Simulation summary

According to PBEsol, barium lanthanum copper oxide (Ba3La2Cu4O10) (I4mm) (remark: the magnetic order is undecided) has a net magnetic moment of 0.0 μB per atom. At the r2SCAN+D4 level, Y(OH)Se (P6_3mc) shows a net magnetic moment of 0.0 μB per atom. At the r2SCAN level, barium vanadium manganese hydride (BaVMnH6) (Ima2) shows a net magnetic moment of 0.0 μB per atom. According to r2SCAN, the Gd-Co-Ga compound Gd2CoGa3 (P6/mmm) has a net magnetic moment of 2.3 μB per atom.